1. trigonal Ge3S3Se2Te [P3m1]: optPBE-vdW volume 23.3 Å³/atom